HSE06 gives Mg on Hf's site in monoclinic HfO2 (P21/c) (charge -1, spin 1/2, about C1 symmetry, nucleus: O with 2 Hf at 1.98 to 2.06 Å and 1 Mg at 2.02 Å, 2.78 Å from the atom with the most spin) (remark: this charge is never the stable one) a p-orbital spin population in the atom's PAW sphere of 0.019 electrons. HSE06 gives the point defect V_Al in theta-Al2O3 (charge +2, spin 3/2, on the Al site with 4 O at a mean 1.77 Å, about C1 symmetry, nucleus: O with 2 Al at 1.90 Å, with the most spin) (remark: a lower, rearranged state exists; the state is in doubt; the ground state is unsure) a p-orbital spin population in the atom's PAW sphere of 0.717 electrons.